DFT results

Co$_{2}$Fe$_{3}$, slab cut parallel to the (0001) plane, approx. thickness: 8 Å, orientation: {111} (parent cubic basis), substitution: Ni for outermost Co; LDA; work function: 4.73 eV
CN$_{2}$Nb$_{2}$Ta (Immm), (0 1 0) surface, 4.4-Å-thick slab; r²SCAN+rVV10; density of states within about 0.2 eV of the Fermi level: 0.392 states/eV per atom